| crystal | space group | theory | result |
|---|---|---|---|
| AuPd₃Sb₆Te₂ | R-3, No. 148 | r2SCAN | real part of the dielectric function at 633 nm -0.73; imaginary relative permittivity (2nk) at 633 nm 31 |
| HoGdLi₂F₈ | I-4, No. 82 | r2SCAN | Gd site magnetic moment without the 4f moments on Ho 6.87 μB |
| FeF₃ | Fd-3m, No. 227 | r²SCAN+U | splitting between the top valence band and the next same-spin band 0.20 eV |
| HfS₂ | P2₁/m, No. 11 | r2SCAN | valence-band separation Ev1 − Ev2 0.45 eV |